Simulation summary

At the rev-vdW-DF2 on r2SCAN+rVV10 geometries level, one NH$_3$ molecule + free-standing holey graphene (ten-atom vacancy of two fused rings, 8 rim atoms each decorated with a single H) (remark: r2SCAN+rVV10 missed its lab check on the few such cases measured; partly strain, at r2SCAN+rVV10's lattice constant) shows a relative energy of the membrane-crossing TS (free gas + sheet = 0) of 0.062 eV and a penetration barrier relative to the physisorption minimum of 0.37 eV. According to r2SCAN+rVV10, one HCl molecule on free-standing monolayer h-BN with a triangular nine-atom hole (six B and three N) whose 9 rim atoms each carry one H (remark: r2SCAN+rVV10 missed its lab check on the few such cases measured; Cl comes free of the sheet; one such state, which may not be the lowest) has an energy relative to the free gas (dissociated) of -0.55 eV. At the rev-vdW-DF2 on r2SCAN+rVV10 geometries level, one He atom on free-standing graphene with a 21.8° tilt boundary of pentagons and heptagons (remark: r2SCAN+rVV10 missed its lab check on the few such cases measured; partly strain, at r2SCAN+rVV10's lattice constant) shows a relative energy of the membrane-crossing TS (free gas + sheet = 0) of 5.45 eV and a penetration barrier relative to the physisorption minimum of 5.48 eV.